Calculated properties

## rhombohedral S$_{8}$Sn$_{3}$Ti [R$\bar{3}$m]
PBE0 results
theoretical largest E$_{g}$ near the Fermi energy: 2.125 eV
theoretical energy separation between the highest filled and lowest empty states: 2.125 eV